A (111)-oriented film of In3Yb (about 8 Å thick) was studied in DFT-PBEsol, where its lattice parameter along the a axis equals 6.444 Å, its average nearest-neighbor distance equals 3.203 Å and its vertical height h between the lowest and highest atoms equals 5.393 Å.

Within DFT-r2SCAN, the (110) tetragonal AuHf2Ta surface in P4/mmm, no. 123 (7.1 Å film) is found to have a DOS near EF (about ±0.2 eV) of 0.947 states/eV per atom.

A neutral Fe vacancy (next to 8 Fe) in Fe7Al2 in P-3m1 (36-atom cell) was studied in DFT-PBEsol, where its maximum atomic displacement in the host lattice equals 0.139 Å.

Pd(Co) (site 4 of 7) in hexagonal Co6Ir in P-6m2, no. 187 (8.33% Pd) was studied in DFT-PBEsol, where its lattice parameter along the a axis equals 2.561 Å, its cell length c equals 28.25 Å, its doped-site bond distance d_avg, averaged over the 12 nearest neighbours equals 2.643 Å and its relative change in mean atomic volume equals 2.843 %.

A 2D form of rhombohedral indium monosulfide in R-3m, no. 166 (2 layers) was studied in HSE06+D3, where its energy of cleavage equals 0.20 J m-2.

A neutral Te vacancy (next to 3 Hf) in a sheet of Hf2PtSe4Te2 (27-atom cell) was studied in mTASK (remark: doubtful), where its conduction band minimum below the vacuum level equals 4.53 eV.

Within rev-vdW-DF2, Si(Sb) (site 3 of 3) in monoclinic BiSb3Se6 in Cm, no. 8 (1 in 9) (remark: doubtful: the moment doesn't fit the electron count, so bands are partly filled on this k-mesh) is found to have a total spin magnetic moment of the cell of 0.876 μ_B and a largest on-site spin moment of 0.144 μ_B.

Within DFT-r2SCAN, cubic Ag2LaY in Fm-3m, no. 225 is found to have a DOS near EF (about ±0.2 eV) of 0.691 states/eV per atom and an avg. Fermi velocity vF of 4.043 10⁵ m/s.

Within DFT-PBEsol, Mo substituting for Pt (site 3 of 3) in PtS in P42/m (1 in 16) is found to have a substitution energy of 1.76 eV.

Within HSE03, the (010) surface of InGa2BAs4 in Cm (3.9 Å film) is found to have a calculated band gap of 1.91 eV.

HfP2O6F2 in P-3m1 was studied in r2SCAN+D3(BJ)-ATM (remark: doubtful), where its directionally averaged hole effective mass (harmonic mean) equals 2.243 m_e.

C(i)^{0} in triclinic Cu13Ni2 in P-1, no. 2 (30-atom cell) was studied in DFT-r2SCAN, where its DOS near EF (about ±0.4 eV) equals 0.392 states/eV per atom.

Within DFT-HSE06, the (010) monoclinic La2O6RhZn surface in P21/c, no. 14 (8.5 Å film) (remark: doubtful: this k-mesh is coarse for a metal) is found to have an ionization energy of 6.19 eV.

tetragonal CrHfIrTi in I4/mmm, no. 139 was studied in AM05, where its formation enthalpy equals -0.46 eV atom⁻¹.

S(i)^{0} in orthorhombic Ca2S4Sn in Ama2, no. 40 (28-atom cell) was studied in optB88-vdW, where its calculated largest energy gap near the Fermi level equals 2.098 eV and its calculated electronic gap between occupied and empty levels equals 2.098 eV. In the lab, undoped Ca2S4Sn (orthorhombic) shows a band gap of 2.32 eV.

Within DFT-r2SCAN, the (110) cubic CaGeLi2 surface in Fm-3m, no. 225 (11.6 Å film) is found to have a DOS near EF (about ±0.2 eV) of 0.192 states/eV per atom.